Simulation summary

At the DD-RSH-CAM level, interstitial Cl in GaAl3P4 (P-43m) (an ordered alloy) shows a closest chlorine–phosphorus distance, charge state +1 of 2.10 Å and a closest chlorine–aluminum distance, charge state -1 of 2.31 Å.